First-principles data

## BiTeI (space group P3m1)
HSE06 with spin-orbit coupling results
overall share of the conduction edge's spins on one axis in HSE06: 50 %
valley splitting of the valence edge in HSE06: 0.000 meV
excess of the least direct gap over the band gap with spin-orbit coupling in HSE06: 0.02 eV